DFT results

- α-Al2O3 [R-3c], rhenium dopant on an aluminum site, total spin moment of 1 μB in the +3 charge state and 2 μB in the +2 charge state: DD-r²SCAN (remark: the carrier changes its orbital on the way; such barriers missed their lab check, and real ones can be far lower) Marcus-theory energy barrier to hole capture, initial charge +2 0.07 eV